Q: What does rev-vdW-DF2 give for Ru(EtCp) adsorbed on Ru(10-15) precovered with 11.8 O per nm² (1.35 nm² cell) (remark: the search may have missed a lower arrangement of the layer)?
A: The nearest-neighbour distance from adsorbate Ru to surface Ru is 2.74 Å, the longest C-C bond length in the adsorbate is 1.53 Å and the maximum Ru–C bond distance in the adsorbate is 2.22 Å.